Simulation summary

Task: estimate the r2SCAN+rVV10//rev-vdW-DF2 result for CH$_{3}$CHOH(ads) → CH$_{3}$COH(ads) + H(ads) on the Rh(111) surface (remark: the same calculation in rev-vdW-DF2 missed its lab check; the slab's lower magnetic state isn't used).
Answer: transition-state energy relative to the adsorbed reactant 0.31 eV

Task: estimate the r2SCAN meta-GGA result for an O atom (neighbours Zn at 1.97 Å (which has 3 O), In at 2.08 Å (5 O), In at 2.11 Å (5 O), Zn at 2.30 Å (5 O); 2.43 Å from the defect) at an O vacancy holding one H (charge +1; as H on metal; the missing O was bonded to 1 In and 3 Zn; nearest metals Zn at 1.9 Å, Zn at 2.0 Å, Zn at 2.1 Å, Zn at 2.7 Å and In at 3.0 Å) in amorphous indium-zinc oxide (1:1 In:Zn) (remark: such values missed their lab check; a learned potential made the glass; includes a lasting rearrangement of the glass).
Answer: ¹⁷O QCC (C_Q) 2.23 MHz and asymmetry parameter of the nuclear quadrupole interaction 0.65

Task: estimate the ωB97M-V without VV10//ωB97X-D3(BJ) result for gaseous InH3 (name: indium trihydride).
Answer: μ 0.01 D

Task: estimate the r2SCAN ΔSCF on r2SCAN+rVV10 geometries result for a C atom (bonded to H and 2 C, and to Si of the surface; one of 2 alike) of intact adsorbed pyrrole on bare Si(100), with buckled dimers (p(2×2)) (coverage 0.85 per nm²).
Answer: C 1s BE (vs. E$_{vac}$ of the adsorbate-free surface, one-point calibration to experiment) 289.10 eV